Computed values

Compound	Symmetry	Case	Functional	Mean nearest-neighbour distance [angstrom]	Film thickness (nucleus to nucleus) [angstrom]	Shortest nearest-neighbor distance [angstrom]
tetragonal CaZr₄Zn₅	P4/mmm	(101) surface, 9.9 Å film	DFT-r2SCAN	2.841	9.191	2.741